Simulation summary

1. Ba6Au3Sb2As (C2/m, no. 12), C2/m atomic arrangement: PET-OMat-S (machine-learned potential) G_H 14.83 GPa, Hill-averaged Young's modulus 38.40 GPa, ω_max(Γ) of the simulation cell 110.5 1/cm, energy per atom referenced to the Immm atomic arrangement 0.161 meV atom⁻¹, Poisson's ratio (Voigt–Reuss–Hill average) 0.295, polycrystalline longitudinal sound velocity 2.727 km s⁻¹
2. W3ReO12 (Cm, no. 8): r2SCAN meta-GGA density 6.998 g cm⁻³, average nearest-neighbor distance 1.823 Å, lattice parameter a 10.72 Å, unit-cell edge length b 10.72 Å, c-axis lattice parameter 3.839 Å, conventional unit cell angle β 90.05 deg
3. Ba2AgB2Se6 (C2/m, no. 12): HSE06 hybrid DFT (remark: doubtful: it includes the strain energy of another functional's geometry) ΔH_f -0.93 eV/atom
4. La2HfRh4Sn3 (P-4m2, no. 115): BEEF-vdW ΔH_f -0.75 eV/atom
5. Mg3SnSe2Te2 (R3m, no. 160): r2SCAN meta-GGA conduction-band effective mass 0.25 mₑ
6. CaLaCo4Ge4 (P4/mmm, no. 123): HSE03 density of states within about 0.2 eV of the Fermi energy 0.381 states/eV per atom
7. Cu2In3Bi (Fmm2, no. 42): DFT (PBEsol) (remark: without LO-TO splitting) highest-frequency Γ mode without LO–TO splitting 149 1/cm
8. Au2SbSe (R-3m, no. 166): r2SCAN meta-GGA average volume per atom 21.7 Å^3/atom
9. alpha-boron trioxide (P3_121, no. 152), starting from the P3121 structure: DFT-LDA (remark: doubtful: it includes the strain energy of another functional's geometry) ΔH_f -2.67 eV/atom; vs experiment: formation enthalpy = -1272.8 kJ/mol (hexagonal, 298 K)
10. Co2NiIr2Al5 (P-1, no. 2): r2SCAN+rVV10 calculated electronic band gap 0.00 eV
11. In3B2Sb5 (C2/m, no. 12): r2SCAN meta-GGA average volume per atom 24.9 Å^3/atom
12. AgCu8 (R-3, no. 148): DFT (PBEsol) structural energy difference relative to the P-31m form 0.95 meV atom⁻¹
13. BaAl2SnO6 (P4/mmm, no. 123): SevenNet-l3i5 (machine-learned potential) ΔH_f -2.19 eV/atom
14. Ni3HgAlGa (Pmmm), -0.5% biaxial strain in the (001) plane: r2SCAN meta-GGA average volume per atom 12.9 Å^3/atom
15. LaRh2O6 (P-31m, no. 162), +2.4% biaxial (10-10) strain at constant perpendicular cell length: DFT (PBEsol) density of states within about 0.2 eV of the Fermi energy 0.531 states/eV per atom, spin polarization ratio near the Fermi energy -10.02 %, largest local spin magnetic moment μ_spin 0.765 Bohr magnetons, energy relative to the unstrained structure 12.51 meV atom⁻¹, ⟨σ_∥⟩ (tension positive) 6.486 GPa
16. Ge6SSe4Te (Cm, no. 8), 1.5 GPa: PET-OMAD-S (machine-learned potential) average volume per atom 21.7 Å^3/atom
17. TaTi2O6 (P-31c, no. 163): MACE-MPA-0 (machine-learned potential) bulk modulus K 185 GPa
18. HfVRuNi (P4mm, no. 99), with the lattice vectors of HfTiRuNi: DFT (PBEsol) density of states within about 0.2 eV of the Fermi energy 1.098 states/eV per atom, mean carrier speed at the Fermi energy 2.096 10⁵ m/s, spin polarization ratio near the Fermi energy -3.40 %, largest local spin magnetic moment μ_spin 0.553 Bohr magnetons
19. Zn2Pb3SnS6 (P3m1, no. 156): HSE06 hybrid DFT (remark: doubtful: it relaxed to a cell whose proportions differ from the given one's by over 8%) calculated E_g (direct) 0.786 eV
20. Ta2SnS4Se2 (P3m1, no. 156), (0001) biaxial strain, ε = +1.2%: r2SCAN+D3(BJ) density of states within about 0.2 eV of the Fermi energy 0.659 states/eV per atom, energy relative to the unstrained structure 3.934 meV atom⁻¹, ⟨σ_∥⟩ (tension positive) 2.532 GPa
21. ordered Cd0.75Zn0.25Se (R3m, no. 160): r2SCAN meta-GGA harmonic mean of the directional hole effective masses 0.253 mₑ, G_H 17.19 GPa, Hill-averaged Young's modulus 46.61 GPa, stiffness matrix element C11 79.53 GPa, stiffness matrix element C12 40.48 GPa
22. CuCoP2O7 (C2, no. 5), 4 GPa: DFT (PBEsol) longest center-to-vertex distance in the Co coordination polyhedron 2.068 Å, ΔV/V_0 -2.834 %
23. Sr2MgH6 (P-3m1, no. 164): SevenNet-0 (machine-learned potential) bulk modulus K 40 GPa
24. Nb3C (Cmcm): DFT (PBEsol) calculated electronic band gap 0.00 eV